When tetragonal (P42/nmc) Hf0.5Zr0.5O2:Y with Y at a cation-site fraction of 6.25% and compensating V_O at an O-site fraction of 1.56% (clamped to the polar phase's (001) plane at -2% biaxial strain, in its own lowest orientation, one quasi-random Hf15Zr15Y2O63 cell) is calculated with PBEsol (remark: not checked against measurements), the min(apc, bpc, cpc) is 4.949 Å, the intermediate-length cell edge in the pseudocubic setting is 5.117 Å and the max(apc, bpc, cpc) is 5.148 Å.

We ran HSE06 on (La,Sc):Hf0.5Zr0.5O2, tetragonal P42/nmc, 6.25% La plus 6.25% Sc cation-site substitution with compensating vacancies on 3.12% of O sites (stress-free, one quasi-random Hf14Zr14La2Sc2O62 cell) (remark: not checked against measurements; the tetragonal cell is distorted, and is tetragonal only on average) and found that its min(apc, bpc, cpc) is 5.117 Å, its intermediate-length cell edge in the pseudocubic setting is 5.126 Å and its max(apc, bpc, cpc) is 5.166 Å.

When the antipolar Pbca phase of ZrO2 with Y substituted on 6.25% of the cation sites and 1.56% of the O sites vacant for charge compensation (clamped to the polar phase's (001) plane at -1% biaxial strain, in its own lowest orientation, one quasi-random Zr30Y2O63 cell) is calculated with PBEsol (remark: not checked against measurements), the min(apc, bpc, cpc) is 5.015 Å, the intermediate-length cell edge in the pseudocubic setting is 5.125 Å and the max(apc, bpc, cpc) is 5.213 Å.

We ran PBEsol on Ta,N-codoped t-Hf0.5Zr0.5O2 (P42/nmc) with 3.12% Ta on the cation sublattice and 1.56% N on the anion sublattice (stress-free, one quasi-random Zr16Hf15TaO63N cell) (remark: not checked against measurements) and found that its min(apc, bpc, cpc) is 5.056 Å, its intermediate-length cell edge in the pseudocubic setting is 5.057 Å and its max(apc, bpc, cpc) is 5.176 Å.

When tetragonal (P42/nmc) Hf0.5Zr0.5O2 with Cr on 18.8% of the cation sites and compensating vacancies on 4.69% of the O sites (stress-free, one quasi-random Hf13Zr13Cr6O61 cell) is calculated with PBEsol (remark: not checked against measurements; the tetragonal cell is distorted, and is tetragonal only on average), the min(apc, bpc, cpc) is 5.035 Å, the intermediate-length cell edge in the pseudocubic setting is 5.037 Å and the max(apc, bpc, cpc) is 5.152 Å.

When tetragonal (P42/nmc) Hf0.5Zr0.5O2:Ca with Ca at a cation-site fraction of 6.25% and compensating V_O at an O-site fraction of 3.12% (clamped to the polar phase's (111) plane at -2% biaxial strain, in its own lowest orientation, one quasi-random Hf15Zr15Ca2O62 cell) is calculated with r2SCAN+rVV10 (remark: not checked against measurements; the tetragonal cell is distorted, and is tetragonal only on average), the min(apc, bpc, cpc) is 5.082 Å, the intermediate-length cell edge in the pseudocubic setting is 5.108 Å and the max(apc, bpc, cpc) is 5.133 Å.

We ran r2SCAN+rVV10 on m-phase ZrO2 (P21/c) with a silicon content of 6.25% of all cations (clamped to the polar phase's (111) plane at +2% biaxial strain, in its own lowest orientation, one quasi-random Zr30Si2O64 cell) (remark: not checked against measurements) and found that its min(apc, bpc, cpc) is 4.978 Å, its intermediate-length cell edge in the pseudocubic setting is 5.184 Å and its max(apc, bpc, cpc) is 5.285 Å.

When antipolar orthorhombic (Pbca) HfO2 with Zr on 50% of the cation sites, with the dopants filling adjacent cation planes in turn, normal to the polar phase's a axis (stress-free, Hf16Zr16O64 cell) is calculated with r2SCAN, the min(apc, bpc, cpc) is 5.025 Å, the intermediate-length cell edge in the pseudocubic setting is 5.080 Å and the max(apc, bpc, cpc) is 5.250 Å.

When m-phase HfO2 (P21/c) with a tellurium content of 12.5% of all cations (stress-free, one quasi-random Hf28Te4O64 cell) is calculated with PBEsol (remark: not checked against measurements), the min(apc, bpc, cpc) is 5.142 Å, the intermediate-length cell edge in the pseudocubic setting is 5.179 Å and the max(apc, bpc, cpc) is 5.341 Å.

When tetragonal (P42/nmc) HfO2 with Al on 6.25% of the cation sites and compensating vacancies on 1.56% of the O sites, with the dopants filling adjacent cation planes in turn, normal to the polar phase's b axis (stress-free, Hf30Al2O63 cell) is calculated with LDA (remark: not checked against measurements), the min(apc, bpc, cpc) is 4.999 Å, the intermediate-length cell edge in the pseudocubic setting is 5.000 Å and the max(apc, bpc, cpc) is 5.077 Å.

We ran r2SCAN on tetragonal (P42/nmc) ZrO2 with Al on 6.25% of the cation sites and compensating vacancies on 1.56% of the O sites (clamped to the polar phase's (111) plane at +3% biaxial strain, in its own lowest orientation, one quasi-random Zr30Al2O63 cell) (remark: not checked against measurements; the tetragonal cell is distorted, and is tetragonal only on average) and found that its min(apc, bpc, cpc) is 5.120 Å, its intermediate-length cell edge in the pseudocubic setting is 5.137 Å and its max(apc, bpc, cpc) is 5.271 Å.

When monoclinic (P21/c) HfO2 with Y on 6.25% of the cation sites and Nb on 6.25% of the cation sites (clamped to the polar phase's (001) plane at 0% biaxial strain, in its own lowest orientation, one quasi-random Hf28Y2Nb2O64 cell) is calculated with LDA (remark: not checked against measurements), the min(apc, bpc, cpc) is 4.989 Å, the intermediate-length cell edge in the pseudocubic setting is 5.189 Å and the max(apc, bpc, cpc) is 5.210 Å.

When antipolar orthorhombic (Pbca) ZrO2 with Ge on 18.8% of the cation sites (stress-free, one quasi-random Zr26Ge6O64 cell) is calculated with r2SCAN+rVV10 (remark: not checked against measurements), the min(apc, bpc, cpc) is 5.011 Å, the intermediate-length cell edge in the pseudocubic setting is 5.080 Å and the max(apc, bpc, cpc) is 5.173 Å.

We ran PBEsol on non-polar orthorhombic (Pbcn) HfO2 with Mg on 3.12% of the cation sites and compensating vacancies on 1.56% of the O sites (clamped to the polar phase's (001) plane at -2% biaxial strain, in its own lowest orientation, one quasi-random Hf31MgO63 cell) (remark: not checked against measurements) and found that its min(apc, bpc, cpc) is 4.915 Å, its intermediate-length cell edge in the pseudocubic setting is 5.116 Å and its max(apc, bpc, cpc) is 5.722 Å.

When monoclinic (P21/c) ZrO2 with Si on 3.12% of the cation sites and uncompensated vacancies on 3.12% of the O sites (stress-free, one quasi-random Zr31SiO62 cell) is calculated with HSE06 (remark: not checked against measurements), the min(apc, bpc, cpc) is 5.157 Å, the intermediate-length cell edge in the pseudocubic setting is 5.173 Å and the max(apc, bpc, cpc) is 5.329 Å.

We ran r2SCAN+rVV10 on gallium-doped Hf0.5Zr0.5O2, monoclinic P21/c polymorph, 6.25% cation-site substitution, 1.56% of O sites vacant as compensation (stress-free, one quasi-random Hf15Zr15Ga2O63 cell) (remark: not checked against measurements) and found that its min(apc, bpc, cpc) is 5.114 Å, its intermediate-length cell edge in the pseudocubic setting is 5.169 Å and its max(apc, bpc, cpc) is 5.290 Å.